formula, case, method, result
a 6-atom Ni cluster on bare monoclinic HfO2(-111), lowest heaped or upright form, r²SCAN+rVV10, shortest intracluster Ni–Ni distance 2.23 angstrom; minimum distance to surface O atoms 1.91 angstrom; overall charge state of the cluster from Bader charge analysis 0.35 e; sum of the Hirshfeld spin moments of the cluster atoms 4.2 Bohr magnetons; cluster adhesion energy referenced to the unrelaxed gas-phase cluster in its supported shape (positive means bound) 6.90 eV
Ni_5 cluster adsorbed on W(110), most stable flat-lying geometry, r²SCAN+rVV10, shortest intracluster Ni–Ni distance 2.56 angstrom; minimum distance to surface W atoms 2.37 angstrom; overall charge state of the cluster from Bader charge analysis -1.88 e; sum of the Hirshfeld spin moments of the cluster atoms 0.0 Bohr magnetons; cluster adhesion energy referenced to the unrelaxed gas-phase cluster in its supported shape (positive means bound) 18.55 eV